We ran r²SCAN on r²SCAN+rVV10 geometries on 2H-MoTe2 (P63/mmc) with a substitutional Br_Te density of 4.1×10²⁰ cm⁻³ (1.56% of the Te sublattice) (bulk layered crystal, periodic array of neutral dopants, at the undoped r2SCAN+rVV10 lattice, site symmetry 3m) (remark: not checked against measurements; another form is close in energy, and other methods may prefer it) and found that its spin-orbit-induced change in the band-filling energy EF − Ec of the undoped host at equivalent rigid-band electron doping is -0.002 eV.
We ran r2SCAN on GaAlAs2 (P-4m2) with C on 6.25% of the As sites (1.4×10²¹ cm⁻³) (ordered alloy, periodic array of neutral dopants, at the undoped r2SCAN lattice) (remark: not checked against measurements) and found that its (E_VBM − EF)_SOC − (E_VBM − EF)_noSOC for the rigid-band pristine host with the same number of holes is 0.094 eV.
We ran r2SCAN on MgZnO2 in space group Pmc2₁ doped to 1.3×10²¹ cm⁻³ with Zr on the Mg sublattice (6.25% of sites) (ordered alloy, periodic array of neutral dopants, at the undoped r2SCAN lattice) (remark: not checked against measurements) and found that its spin-orbit-induced change in the band-filling energy EF − Ec of the undoped host at equivalent rigid-band electron doping is -0.001 eV.
We ran r²SCAN on r²SCAN+rVV10 geometries on titanium-doped 2H-MoS2 (P63/mmc) at a doping concentration of 2.3×10²¹ cm⁻³ (12.5% of Mo sites) (bulk layered crystal, periodic array of neutral dopants, at the undoped r2SCAN+rVV10 lattice) (remark: not checked against measurements) and found that its (E_VBM − EF)_SOC − (E_VBM − EF)_noSOC for the rigid-band pristine host with the same number of holes is 0.000 eV.
When the P6₃mc phase of ZnO with 1.39% of its zinc atoms replaced by arsenic (5.9×10²⁰ cm⁻³) (periodic array of neutral dopants, at the undoped r2SCAN lattice, site symmetry m) is calculated with r2SCAN (remark: not checked against measurements; another form is close in energy, and other methods may prefer it), the spin-orbit-induced change in the band-filling energy EF − Ec of the undoped host at equivalent rigid-band electron doping is 0.000 eV.
When hexagonal GaN (P63mc) with Zr substituting for 2.78% of the Ga atoms (1.2×10²¹ cm⁻³) (periodic array of neutral dopants, at the undoped r2SCAN lattice) is calculated with r2SCAN (remark: not checked against measurements), the spin-orbit-induced change in the band-filling energy EF − Ec of the undoped host at equivalent rigid-band electron doping is 0.000 eV.
We ran r2SCAN on cubic BN (F-43m) with Sn on 3.12% of the B sites (2.7×10²¹ cm⁻³) (periodic array of neutral dopants, at the undoped r2SCAN lattice) (remark: not checked against measurements) and found that its spin-orbit-induced change in the band-filling energy EF − Ec of the undoped host at equivalent rigid-band electron doping is 0.000 eV.